Simulation summary

Within r2SCAN+rVV10, TlCdI₃ (R3c) is found to have a volume of 38.7 Å³ per atom.
Within DFT-r2SCAN, HgCdSe2 (P-4m2) is found to have a bulk modulus of 51 GPa.